{"compound": "low-density non-crystalline InGaZnO4 (mass density 5.24 g/cm³)", "system": "O atom (bonded to 2 Ga and 1 Zn; 3.18 Å from the defect) at interstitial H (charge -1; as H on metal; nearest metals Zn at 1.6 Å, Zn at 1.8 Å, Zn at 3.3 Å, Ga at 3.4 Å and Ga at 3.7 Å)", "method": "HSE06 on r²SCAN geometries", "remark": "such values missed their lab check; a learned potential made the glass; usually not the lowest form at this charge", "¹⁷O quadrupole coupling constant (C_Q) [MHz]": 5.02}